## RbFe2F7 (space group Pmc21, No. 26), transition: Néel
r2SCAN+U fit to orders, Monte Carlo results
antiferromagnetic ordering temperature T_N by total-energy mapping: 262 K

## MnPdF4 (space group Pmn21, No. 31)
r2SCAN+U fit to orders, Monte Carlo results
antiferromagnetic ordering temperature T_N by total-energy mapping: 215 K

## LiFe2F7 (space group C2/c, No. 15), transition: Néel
r2SCAN+U fit to orders, Monte Carlo results
antiferromagnetic ordering temperature T_N by total-energy mapping: 258 K

## Ca2MnFeO5 (space group Pnma)
r2SCAN+U fit to orders, Monte Carlo results
antiferromagnetic ordering temperature T_N by total-energy mapping: 307 K
experiment: Néel temperature 407 K (brownmillerite, approximate; short-range order persists to 500 K)

## K2NiVF6 (space group P4/mmm, No. 123)
r2SCAN+U+rVV10 fit to orders, Monte Carlo results
antiferromagnetic ordering temperature T_N by total-energy mapping: 118 K

## Cs2NaFe3O6 (space group C2, No. 5), transition: Néel
r2SCAN fit to orders, Monte Carlo results
antiferromagnetic ordering temperature T_N by total-energy mapping: 1220 K

## CsFeO2 (space group P212121, No. 19), transition: Néel
r2SCAN+U fit to orders, Monte Carlo results
antiferromagnetic ordering temperature T_N by total-energy mapping: 851 K

## cubic iron(III) fluoride (space group Pm-3m, No. 221)
r2SCAN+U fit to orders, Monte Carlo results
antiferromagnetic ordering temperature T_N by total-energy mapping: 465 K
experiment: FeF3 (R-3c): Néel temperature 362 K (single crystal, approximate; canted antiferromagnet)

## CoCl2·2H2O (space group Immm, No. 71), transition: Néel
r2SCAN fit to orders, Monte Carlo results
antiferromagnetic ordering temperature T_N by total-energy mapping: 154 K
experiment: CoCl2(H2O)2 (C2/m): Néel temperature 18 K

## HeCoF3 (space group I41/a, No. 88)
r2SCAN+U fit to orders, Monte Carlo results
antiferromagnetic ordering temperature T_N by total-energy mapping: 101 K

## KMnCl3 (space group P4/mbm)
r2SCAN+U fit to orders, Monte Carlo results
antiferromagnetic ordering temperature T_N by total-energy mapping: 84 K
experiment: KMnCl3 (α): Néel temperature 98 K

## Ba2CoF6 (space group I4/mmm, No. 139)
r2SCAN+U fit to orders, Monte Carlo results
antiferromagnetic ordering temperature T_N by total-energy mapping: 57 K

## rubidium cobalt trichloride (RbCoCl3) (space group Pm-3m, No. 221), transition: Néel
r2SCAN+U+rVV10 fit to orders, Monte Carlo results
antiferromagnetic ordering temperature T_N by total-energy mapping: 210 K
experiment: RbCoCl3 (CsNiCl3 type, P63/mmc): Néel temperature 28 K (approximate; upper of two magnetic transitions)

## BaMnSbAs (space group Imm2, No. 44), transition: Néel
r2SCAN fit to orders, Monte Carlo results
antiferromagnetic ordering temperature T_N by total-energy mapping: 337 K

## Fe2UO6 (space group P42/mnm, No. 136), transition: Néel
r2SCAN+U fit to orders, Monte Carlo results
antiferromagnetic ordering temperature T_N by total-energy mapping: 276 K

## FeCrO(PO4) (space group C2/c, No. 15), transition: Néel
r2SCAN+U fit to orders, Monte Carlo results
antiferromagnetic ordering temperature T_N by total-energy mapping: 85 K